First-principles data

Formula	Method	Result
cubic Lu₂O₃(110)/cubic CsCl(110) stack	r2SCAN+rVV10	separation work 0.550 J/m2; closest atomic contact across the interface 2.74 Å; interface dipole barrier 0.749 eV
tetragonal AlInAs₂(001) [zincblende (100)]/tetragonal Cu₂WS₄(001)	r2SCAN+rVV10 with HSE06 band edges	band offset VBM(AlInAs₂) − VBM(Cu₂WS₄) 1.38 eV; band offset CBM(AlInAs₂) − CBM(Cu₂WS₄) 0.478 eV